Calculations on orthorhombic Ti8PbGe3 in No. 44 (under 5 GPa pressure) with PET-MAD-S 1.6 (machine-learned potential) yield a volume per atom of 15.9 Å^3/atom.
Calculations on hexagonal NaAgS in No. 194 with PET-OMAD-S (machine-learned potential) (remark: without LO-TO splitting) yield a highest Γ-point phonon frequency of 227 cm-1.
With HISS, we obtain for Cs3CdH5 in I4/mcm a computed direct band gap of 3.991 eV.
With HSE06, we obtain for monoclinic MgV2S4 in No. 12 (remark: doubtful: a missing or small moment may come from starting with too little spin, or none) a computed band-gap energy of 0.00 eV.